According to DFT-HSE06, Mn on the Hf site (Mn$_{\mathrm{Hf}}$) in tetragonal hafnium(IV) silicate (HfSiO$_{4}$) [I4$_{1}$/amd] (spin state with total moment 3 μB for defect charge 0 and 4 μB for defect charge -1) has a mass-weighted atomic displacement between the relaxed 0 and -1 charge states of 2.61 amu^½ Å and a largest shift in atomic position between the relaxed 0 and -1 charge states of 0.24 Å.